Computed values

transition-state theory on rev-vdW-DF2//r²SCAN+rVV10 (no better than guessing on published processes) predicts that the initial uptake of PH3 with no inhibitor on bare Si(100), with buckled dimers (p(2×2)) versus amorphous Si2N2O with 1.7 NH2, 3.4 OH and 3.4 NH per nm² (precursor at 10 Pa) (remark: this method missed its lab check on sticking probabilities; first steps on ideal surfaces, not a film's selectivity; one patch of a glass that a learned potential made; the limits are for a further step that takes 1 s or no time; the slab has a lower form; this approach missed its lab check on selectivity; uptake on bare Si may be too low) has a lower-limit uptake-rate ratio of bare silicon to Si₂N₂O at 400 °C (log10 scale) of 12.6, a lower-limit uptake-rate ratio of bare silicon to Si₂N₂O at 500 °C (log10 scale) of 9.4, a lower-limit uptake-rate ratio of bare silicon to Si₂N₂O at 600 °C (log10 scale) of 6.8, an upper limit at 400 °C of log10(uptake rate on bare Si / uptake rate on Si₂N₂O) of 18.6, an upper limit at 500 °C of log10(uptake rate on bare Si / uptake rate on Si₂N₂O) of 16.9 and an upper limit at 600 °C of log10(uptake rate on bare Si / uptake rate on Si₂N₂O) of 15.4.